HSE run on theta-Al2O3 [C2/m], Al vacancy (remark: v_Al(+2) can rearrange into a lower defect; the host may rearrange around v_Al(+2); another spin is within 0.1 eV) finished: defect magnetic moment μ in the q = +2 state = 3 μ_B
HSE run on β-silicon nitride, silicon-silicon pair (Si_N–Si_N) (remark: Si_N–Si_N(-4) may not be converged; some electrons of Si_N–Si_N(-4) may be the host's own) finished: defect magnetic moment μ in the q = -4 state = 0 μ_B